Compound, Space group, System, Method, Remark, Isotropic hyperfine parameter a(⁶⁹Ga) [MHz], "b(⁶⁹Ga) (axial hf term, A∥ = a + 2b) [MHz]"
beta-gallia, C2/m, "complex formed by an oxygen monovacancy and substitutional calcium on the gallium site (V_O–Ca_Ga), charge +3, spin 1, on the Ga site with 4 O at a mean 1.84 Å and the O site with 3 Ga at a mean 1.91 Å, about C1 symmetry, nucleus: Ga with 4 O at 1.83 to 1.85 Å, 3.32 Å from the atom with the most spin", PBEsol on HSE06 geometries, the isotropic part lacks core polarization, -22.1, 0.60
wurtzite GaN, P63mc, "Li on Ga's site next to a vacancy of N, charge 0, spin 1/2, about Cs symmetry, nucleus: Ga with 3 N at 1.90 to 1.91 Å, with the most spin, mean of 2 alike", DD-PBE0 on HSE06 geometries, this charge is never the stable one; the isotropic part lacks core polarization, 198, 37.2
zinc-blende gallium(III) arsenide, F-43m, "substitutional titanium on the gallium site (Ti_Ga), charge 0, spin 1/2, about D2d symmetry, nucleus: Ga with 4 As at 2.45 to 2.46 Å, 4.04 Å from the atom with the most spin, mean of 8 alike", r²SCAN on HSE06 geometries, the isotropic part lacks core polarization; in a test radical the isotropic part was over 25% off the all-electron value, 76.4, 2.06
zinc-blende gallium(III) phosphide, F-43m, "complex formed by a hydrogen interstitial defect and substitutional zinc on the gallium site (H_i–Zn_Ga), charge -1, spin 1/2, about Cs symmetry, nucleus: Ga with 4 P at 2.36 Å, 3.89 Å from the atom with the most spin", r²SCAN on HSE06 geometries, this charge is never the stable one; the isotropic part lacks core polarization; in a test radical the isotropic part was over 25% off the all-electron value, 93.1, 4.46